First-principles data

formula	symmetry	case	method	result
cubic TlNi6Y12(111)	Im-3, cubic	-	DFT-r2SCAN	surface formation energy 1.15 J m-2
cubic hafnium dodecaboride	Fm-3m, cubic	-	DFT-r2SCAN	rigidity modulus 213 GPa; Young's modulus (Y) 495 GPa
tetragonal YC2	I4/mmm	(110) surface	r2SCAN+rVV10	work function φ 2.45 eV
tetragonal Al8Ge	I4/mmm, tetragonal	O(i)	revTPSS	ΔV on adding one O atom 9.9 Å³; change in total magnetization of the cell upon insertion of one O atom 0.00 μ_B
pyrochlore cadmium niobate	-	neutral V(Nb)	DFT-r2SCAN	vacancy-induced change in total magnetic moment 1 μ_B
Hf2Ir	Pnma	(102) surface	DFT-r2SCAN	surface formation energy 2.16 J m-2
Zn2Sb2O7	C2/c	-	the study of doping limits (r2SCAN, against HSE06's band edges)	upper limit of the Fermi level under n-type doping, measured down from the CBM -0.51 eV
Sr3Fe2O5	Immm	-	r2SCAN, for its lowest face	surface energy 0.71 J m-2; ionisation potential (IP) of the facet 2.18 eV
cubic WNb3(331)	Fm-3m, cubic	-	r2SCAN+rVV10	work function φ 4.26 eV
monoclinic Cd2Si2AsP3(11-1)	C2, monoclinic	-	r2SCAN+rVV10	electron affinity (semilocal DFT) 4.01 eV; E_vac − E_VBM (semilocal DFT) 5.47 eV
orthorhombic Cu2PtSc	Pmmn, orthorhombic	-	DFT-r2SCAN	weighted surface energy of the Wulff shape 1.56 J m-2; proportion of the equilibrium particle surface occupied by the dominant facet type 23 %; degree of flatness of the equilibrium particle shape 1.05; elongation ratio of the Wulff shape 1.03; particle sphericity from the Wulff construction 0.95; formation energy of a 5-nanometer particle -0.433 eV per atom
half-Heusler SnPtTi	F-43m, cubic	-	DFT-HSE06	calculated Eg (direct) 2.18 eV
cubic In3Ca(110)	Pm-3m, cubic	-	r2SCAN+rVV10	surface formation energy 0.87 J m-2
rhombohedral Co3Ge2(02-21)	R-3m, rhombohedral	-	DFT-r2SCAN	surface formation energy 1.49 J m-2
Mn2P5O16	P2/c	-	DFT-r2SCAN	V/N 13.3 Å^3/atom
tetragonal Ag2SrSiS4(100)	I-42m, tetragonal	-	DFT-r2SCAN	ionization potential (IP) 5.33 eV
laitakarite (Bi4Se3)	-	(0001) surface	r2SCAN+D4	surface formation energy 0.18 J m-2
rhombohedral Al4Pd2Mn	R-3m, rhombohedral	-	DFT-r2SCAN	density ρ 5.80 g/cm3; energy relative to the most stable decomposition products 24 meV atom⁻¹; E_coh per atom 4.33 eV per atom; electronic density of states at the Fermi level N(EF) 0.32 per eV per atom
rhombohedral MgSb2Te4	R-3m, rhombohedral	-	r2SCAN with spin-orbit coupling	signed inversion gap at the r2SCAN level (positive if normal, negative if inverted) 0.35 eV
monoclinic Fe2CaI8	C2/m, monoclinic	-	DFT-r2SCAN	density ρ 3.98 g/cm3; energy relative to the most stable decomposition products 6 meV atom⁻¹; E_coh per atom 2.70 eV per atom
monoclinic VTi5C5	C2/m, monoclinic	-	DFT-r2SCAN	density ρ 4.92 g/cm3; energy relative to the most stable decomposition products 75 meV atom⁻¹; E_coh per atom 6.87 eV per atom; electronic density of states at the Fermi level N(EF) 0.37 per eV per atom
trigonal ordered Mg0.2Zn0.8O	P3m1, trigonal	-	DFT-r2SCAN	density ρ 5.14 g/cm3; energy relative to the most stable decomposition products 22 meV atom⁻¹; E_coh per atom 4.06 eV per atom
rhombohedral Bi6O8Te	R-3, rhombohedral	-	the study of doping limits (r2SCAN, against HSE06's band edges)	p-type pinning level E_pin − E_VBM 1.12 eV
Na2ZnNb(PO4)3	Cc	(010) surface	DFT-r2SCAN	surface formation energy 0.91 J m-2